Calculated properties

r²SCAN+rVV10 predicts that one N2 molecule in amorphous GeSe (at one cell's bottleneck, in a ring of 11 Ge and 5 Se atoms, centred 1.8 Å from the nearest atom of the undisturbed glass, closest contact N to Se 2.88 Å, at the transition state) (remark: a learned potential made the glass; the top is approximate, as no saddle converged) has a net charge of the molecule from Bader analysis of -0.10 e, a molecular bond length d of 1.115 Å, a maximum displacement magnitude among the glass matrix atoms of 1.38 Å and a ΔE_strain of the amorphous host of 1.02 eV.